Task: estimate the DD-PBE0 on HSE06 geometries result for an O monovacancy in monoclinic HfO₂ (charge -1, spin 1/2, on the O site with 4 Hf at a mean 2.20 Å, about C1 symmetry, nucleus: Hf with 7 O at 2.04 to 2.26 Å, 5.75 Å from the atom with the most spin) (remark: hardly checked against measurements for such a metal; the orbital term is left out, and may be large; the isotropic part lacks core polarization).
Answer: isotropic ¹⁷⁷Hf hyperfine coupling a 20.0 MHz and axial ¹⁷⁷Hf hyperfine coupling b (A∥ = a + 2b) -0.51 MHz